## Ruddlesden-Popper ZrBa2O4 (I4/mmm, No. 139), Pt at the Zr position (Pt_Zr), 1-in-5 replacement
r²SCAN results
ΔE_sub: 8.77 eV

## ordered Ta0.5Nb0.5C (P-6m2, No. 187), N at the C position (N_C) (next to 3 Nb and 2 Ta), 1-in-16 replacement
r2SCAN+SOC results
ΔE_sub: -1.08 eV

## Al2MgO4 spinel (Fd-3m, No. 227), Mo at the Mg position (Mo_Mg), 1-in-8 replacement
r²SCAN results
remark: doubtful
ΔE_sub: 7.72 eV

## Al4Ga3ZnLa2 (P-4m2, No. 115), Sn at the Ga position (Sn_Ga) (5-fold site), 1-in-12 replacement
r²SCAN results
remark: doubtful
ΔE_sub: 0.77 eV